First-principles data

1. amorphous In-Ga-Zn-O (In:Ga:Zn = 4:1:1), O atom (bonded to 2 In, 1 Ga and 1 Zn; to 3 In and 1 Zn without the defect; 1.82 Å from the defect) at an O vacancy (charge +2; the missing O was bonded to 3 In and 1 Ga; nearest metals Ga at 2.1 Å, In at 2.5 Å, In at 2.5 Å, In at 2.6 Å and Zn at 2.8 Å): LAK on r2SCAN geometries (remark: such values missed their lab check; a learned potential made the glass) nuclear quadrupole coupling constant C_Q of ¹⁷O -1.94 MHz
2. amorphous In-Ga-Zn-O (In:Ga:Zn = 1:1:2), O atom (bonded to 2 In and 2 Zn at 2.06 to 2.17 Å), sample 2, generated by quenching, no defect introduced: HSE06 on r2SCAN geometries (remark: such values missed their lab check; a learned potential made the glass; the sign means little, as η is near 1) nuclear quadrupole coupling constant C_Q of ¹⁷O -3.11 MHz
3. amorphous In-Ga-Zn-O (In:Ga:Zn = 2:1:3), O atom (bonded to 1 In, 1 Ga and 1 Zn; 3.29 Å from the defect) at interstitial H (charge -1; as a hydroxyl; nearest metals Ga at 2.4 Å, Zn at 2.5 Å, Zn at 2.5 Å, In at 2.5 Å and Zn at 2.6 Å): LAK on r2SCAN geometries (remark: such values missed their lab check; a learned potential made the glass; it may ionize in a larger cell; metals trap two of the electrons, and in HSE06 such forms are almost never as stable as charge +1; includes a lasting rearrangement of the glass) nuclear quadrupole coupling constant C_Q of ¹⁷O 3.92 MHz
4. amorphous Ga2O3, O atom (bonded to 3 Ga; 3.11 Å from the defect) at interstitial H (charge -1; as a hydroxyl; nearest metals Ga at 2.4 Å, Ga at 2.4 Å, Ga at 2.8 Å, Ga at 3.0 Å and Ga at 3.3 Å): DFT (r2SCAN) (remark: such values missed their lab check; a learned potential made the glass; metals trap two of the electrons, and in HSE06 such forms are almost never as stable as charge +1; includes a lasting rearrangement of the glass) nuclear quadrupole coupling constant C_Q of ¹⁷O 5.02 MHz, electric field gradient asymmetry parameter 0.67
5. a-In-Zn-O (cation ratio In:Zn = 1:1), O atom (bonded to 3 In and 1 Zn; 3.77 Å from the defect) at interstitial H (charge -1; as a hydroxyl; nearest metals In at 2.6 Å, Zn at 2.6 Å, In at 2.6 Å, Zn at 2.7 Å and In at 2.9 Å): DFT (r2SCAN) (remark: such values missed their lab check; a learned potential made the glass; it may ionize in a larger cell; metals trap two of the electrons, and in HSE06 such forms are almost never as stable as charge +1) nuclear quadrupole coupling constant C_Q of ¹⁷O -2.11 MHz, electric field gradient asymmetry parameter 0.70
6. a-In-Ga-O (cation ratio In:Ga = 1:5), O atom (bonded to 3 Ga at 1.83 to 1.98 Å), sample 1, generated by quenching, no defect introduced: HSE06 on r2SCAN geometries (remark: such values missed their lab check; a learned potential made the glass) nuclear quadrupole coupling constant C_Q of ¹⁷O 6.64 MHz
7. low-density amorphous InGaZnO4 (5.24 g/cm³), O atom (bonded to 4 In at 2.11 to 2.37 Å), sample 8, generated by quenching, no defect introduced: LAK on r2SCAN geometries (remark: such values missed their lab check; a learned potential made the glass) nuclear quadrupole coupling constant C_Q of ¹⁷O -1.11 MHz
8. a-In-Zn-O (cation ratio In:Zn = 2:1), O atom (bonded to 4 In; 2.46 Å from the defect) at an O vacancy holding one H (charge -1; as H on metal; the missing O was bonded to 3 In and 1 Zn; nearest metals Zn at 1.8 Å, In at 1.8 Å, In at 2.2 Å, Zn at 2.9 Å and In at 3.2 Å): DFT (r2SCAN) (remark: such values missed their lab check; a learned potential made the glass; it may ionize in a larger cell; metals trap two of the electrons, and in HSE06 such forms are almost never as stable as charge +1) nuclear quadrupole coupling constant C_Q of ¹⁷O 2.78 MHz, electric field gradient asymmetry parameter 0.48